Simulation summary

1. Co$_3$Si [P6$_3$/mmc], +2.4% uniaxial strain along [0001], other dimensions held: HISS density of states within about 0.2 eV of the Fermi energy 0.449 states/eV per atom, strain energy E$_s$ 9.655 meV per atom, σ$_{uniaxial}$ (tensile > 0) 12.93 GPa
2. CrB-type zirconium monosilicide: LDA density of states within about 0.2 eV of the Fermi energy 0.272 states/eV per atom, ⟨v$_F$⟩ 5.080 10⁵ m/s
3. rutile-type iridium dioxide, +2% uniaxial strain along [100]: HSE06 density of states within about 0.2 eV of the Fermi energy 0.378 states/eV per atom, strain energy E$_s$ 1.687 meV per atom, σ$_{uniaxial}$ (tensile > 0) 2.650 GPa
4. Pt2CuGa2 [P-3m1]: SCAN density of states within about 0.2 eV of the Fermi energy 0.360 states/eV per atom
5. La$_3$AlO [Pm$\bar{3}$m], on the lattice of La3SnO: HISS (remark: doubtful) density of states within about 0.2 eV of the Fermi energy 0.397 states/eV per atom
6. TiAu$_2$ [I4/mmm], +2.4% biaxial strain in the (100) plane: LDA density of states within about 0.2 eV of the Fermi energy 0.715 states/eV per atom, ⟨v$_F$⟩ 2.145 10⁵ m/s, spin polarization around the Fermi energy 15.26 %, largest local spin magnetic moment μ$_{spin}$ 0.283 Bohr magnetons
7. 3R-tantalum(IV) sulfide [R3m], +1% biaxial strain in the (0001) plane: rev-vdW-DF2 density of states within about 0.2 eV of the Fermi energy 0.800 states/eV per atom, ⟨v$_F$⟩ 2.565 10⁵ m/s, strain energy E$_s$ 3.319 meV per atom, mean in-plane stress (negative in compression) 2.678 GPa
8. ScTiMn$_4$ [F$\bar{4}$3m], -3% biaxial strain in the (111) plane: PBEsol+SOC density of states within about 0.2 eV of the Fermi energy 1.189 states/eV per atom, largest local spin magnetic moment μ$_{spin}$ 0.966 Bohr magnetons, highest atom-resolved orbital moment m$_L$ in absolute value 0.013 Bohr magnetons
9. Sr$_2$PdCu [R3m]: PBEsol+SOC density of states within about 0.2 eV of the Fermi energy 0.653 states/eV per atom
10. SnCdSe$_2$ [Pmmn], on the lattice of SnZnSe2: r²SCAN+rVV10 density of states within about 0.2 eV of the Fermi energy 0.026 states/eV per atom
11. Co4PtNi [P6/mmm]: r²SCAN+SOC density of states within about 0.2 eV of the Fermi energy 0.740 states/eV per atom, largest local spin magnetic moment μ$_{spin}$ 2.045 Bohr magnetons, highest atom-resolved orbital moment m$_L$ in absolute value 0.081 Bohr magnetons
12. TiSe (titanium monoselenide) [P6$_3$/mmc], +1% uniaxial strain along [0001], other dimensions held: PBEsol+D3(BJ) density of states within about 0.2 eV of the Fermi energy 0.487 states/eV per atom, ⟨v$_F$⟩ 2.553 10⁵ m/s, strain energy E$_s$ 1.455 meV per atom, σ$_{uniaxial}$ (tensile > 0) 2.929 GPa
13. NaVNiAs$_2$ [I$\bar{4}$m2]: HSE06 density of states within about 0.2 eV of the Fermi energy 0.161 states/eV per atom
14. Sc$_2$PSe [P4/mmm]: PBEsol density of states within about 0.2 eV of the Fermi energy 0.369 states/eV per atom, ⟨v$_F$⟩ 6.600 10⁵ m/s, G$_{Hill}$ 64.17 GPa, VRH-averaged elastic modulus E 158.5 GPa, C$_{11}$ 179.1 GPa, C$_{12}$ 90.16 GPa
15. Ir$_2$Cu$_5$ [C2/m]: PBEsol density of states within about 0.2 eV of the Fermi energy 0.898 states/eV per atom, G$_{Hill}$ 66.00 GPa, VRH-averaged elastic modulus E 179.6 GPa, Poisson's ratio (Hill) 0.360, longitudinal sound velocity v$_l$ (polycrystalline) 4.720 km s⁻¹, aggregate shear-wave velocity V$_S$ 2.205 km s⁻¹
16. Sr$_3$Ga$_2$SnGe [Imm2]: HSE06 density of states within about 0.2 eV of the Fermi energy 0.245 states/eV per atom
17. 1T-titanium ditelluride, +1.5% shear strain between [1-100] and [11-20]: SCAN+rVV10 density of states within about 0.2 eV of the Fermi energy 0.431 states/eV per atom, ⟨v$_F$⟩ 4.098 10⁵ m/s, strain energy E$_s$ 0.388 meV per atom, shear stress τ 0.333 GPa
18. Ti$_4$AuAsO$_2$ [P$\bar{6}$m2]: r2SCAN density of states within about 0.2 eV of the Fermi energy 0.443 states/eV per atom
19. Zr$_4$CN [Cmmm], +2% biaxial strain in the (010) plane: HSEsol density of states within about 0.2 eV of the Fermi energy 0.436 states/eV per atom, strain energy E$_s$ 16.07 meV per atom, mean in-plane stress (negative in compression) 7.622 GPa
20. NbTe (niobium monotelluride) [P6$_3$/mmc]: PBEsol density of states within about 0.2 eV of the Fermi energy 0.752 states/eV per atom, ⟨v$_F$⟩ 4.532 10⁵ m/s
21. ordered NiTe$_{0.25}$S$_{0.75}$ [Pm], -0.75% uniaxial strain along [100]: optB88-vdW density of states within about 0.2 eV of the Fermi energy 0.729 states/eV per atom
22. IrRh$_2$Pt [I4/mmm]: r²SCAN+SOC density of states within about 0.2 eV of the Fermi energy 1.146 states/eV per atom, ⟨v$_F$⟩ 4.060 10⁵ m/s
23. SrCaPt$_2$Ga [Imm2], -1.5% biaxial strain in the (010) plane: LDA density of states within about 0.2 eV of the Fermi energy 0.395 states/eV per atom
24. Zn$_3$PdAg [C2/c], at 2.5 GPa: r²SCAN+D3(BJ)+SOC density of states within about 0.2 eV of the Fermi energy 0.263 states/eV per atom